Simulation summary

With DFT-r2SCAN, we obtain for Nb2W2Mo (space group Cm) a density of states within about 0.2 eV of the Fermi level of 0.488 states/eV per atom.

With rSCAN, we obtain for CdBi2 (space group I4_122) (remark: doubtful) a density of states within about 0.2 eV of the Fermi level of 0.087 states/eV per atom.

With DFT (LDA), we obtain for MoAl (space group Cmmm) a density of states within about 0.2 eV of the Fermi level of 0.547 states/eV per atom and a mean Fermi velocity of 6.296 10⁵ m/s.

Calculations on Ag (metallic silver) (space group R-3m) with DFT-PBE yield a density of states within about 0.2 eV of the Fermi level of 0.285 states/eV per atom and a mean Fermi velocity of 13.03 10⁵ m/s.

With vdW-DF-C09, we obtain for CoAg3 (space group Cmmm) a density of states within about 0.2 eV of the Fermi level of 0.836 states/eV per atom, a mean Fermi velocity of 3.830 10⁵ m/s, a spin polarisation near the Fermi level of -65.43 % and a largest spin moment on one atom of 1.722 μB.

With WC, we obtain for CsCl-type ScCu a density of states within about 0.2 eV of the Fermi level of 0.684 states/eV per atom and a mean Fermi velocity of 4.807 10⁵ m/s.

With revTPSS, we obtain for Sn2Si5Ge (space group P3m1) (+1% uniaxial strain along [11-20]) a density of states within about 0.2 eV of the Fermi level of 0.066 states/eV per atom.

Calculations on Ni3Sn2Bi2 (space group C2/m) (-1% biaxial strain in the (010) plane) with DFT-r2SCAN (remark: doubtful: the k-mesh, or the interpolation on it, may be too coarse) yield a density of states within about 0.2 eV of the Fermi level of 0.414 states/eV per atom.

Calculations on CrHfCN (space group R3m) with DFT-PBEsol (remark: not the ground state) yield a density of states within about 0.2 eV of the Fermi level of 0.549 states/eV per atom, a mean Fermi velocity of 3.058 10⁵ m/s, a spin polarisation near the Fermi level of 51.78 % and a largest spin moment on one atom of 2.214 μB.

With DFT (LDA), we obtain for MnFeNi2 (space group I-4m2) (+2.4% biaxial strain in the (001) plane) (remark: not the ground state) a density of states within about 0.2 eV of the Fermi level of 0.862 states/eV per atom, a mean Fermi velocity of 2.427 10⁵ m/s, a spin polarisation near the Fermi level of -22.27 %, a largest spin moment on one atom of 3.244 μB and a mean in-plane stress, positive in tension of 4.325 GPa.

With LAK, we obtain for Ca2TiSbO6 (space group P4/mmm) a density of states within about 0.2 eV of the Fermi level of 0.118 states/eV per atom.

Calculations on MnCo (space group P-6m2) (-1.5% uniaxial strain along [0001]) with LDA (VWN) yield a density of states within about 0.2 eV of the Fermi level of 1.270 states/eV per atom and a mean Fermi velocity of 3.217 10⁵ m/s.

With DFT-r2SCAN, we obtain for Hf2TiVN4 (space group P4mm) (at 4 GPa) a density of states within about 0.2 eV of the Fermi level of 0.482 states/eV per atom.

With SCAN, we obtain for Au2In3Sb (space group R3m) (-2.25% biaxial strain in the (0001) plane) a density of states within about 0.2 eV of the Fermi level of 0.342 states/eV per atom.

Calculations on 3R-tantalum disulphide with SCAN yield a density of states within about 0.2 eV of the Fermi level of 0.711 states/eV per atom and a mean Fermi velocity of 2.832 10⁵ m/s.

With DFT-PBEsol, we obtain for SrSiSb2 (space group P3m1) a density of states within about 0.2 eV of the Fermi level of 0.888 states/eV per atom and a mean Fermi velocity of 2.646 10⁵ m/s.